Calculated properties

Within HSE, CaLa$_4$ON$_4$ [Imm2] is found to have a heat of formation of -1.66 eV per atom.
Ba$_9$Ni [R3m] was studied in r²SCAN, where its heat of formation equals -0.02 eV per atom.
Al$_2$SiO$_5$ [P$\bar{1}$] was studied in r²SCAN, where its heat of formation equals -3.10 eV per atom. When Al2SiO5 (sillimanite, Pnma) is measured, the formation enthalpy is -2587.8 kJ/mol (298 K).
LaCo$_2$Al$_3$ [P6/mmm] was studied in r²SCAN, where its heat of formation equals -0.35 eV per atom.
Within r²SCAN, BaCa$_2$N$_2$ [P$\bar{3}$m1] is found to have a heat of formation of -0.77 eV per atom.
LiMnCrF$_6$ [C2/c] was studied in GGA-PBE, where its heat of formation equals -2.59 eV per atom.
Li2Mg(CO3)2 [R3] (no spin) was studied in HSE, where its heat of formation equals -1.98 eV per atom.
TiNb$_3$ [P4/mmm] (ISPIN = 1) was studied in GGA-PBE, where its heat of formation equals 0.04 eV per atom.
Within r²SCAN, Li$_2$Ba$_2$MnO$_4$F$_3$ [P$\bar{4}$2$_1$m] is found to have a heat of formation of -2.94 eV per atom.
InVF6 [Imma] was studied in r2SCAN+U, where its heat of formation equals -2.98 eV per atom.
Within r2SCAN+rVV10, K$_2$InCl$_3$ [Cmmm] is found to have a heat of formation of -1.82 eV per atom.
manganous carbonate [P2/c, monoclinic] was studied in r2SCAN+U, where its heat of formation equals -1.82 eV per atom. When MnCO3 (R-3c) is measured, the formation enthalpy is -213.9 kcal/mol, or -1.855 eV/atom (crystalline).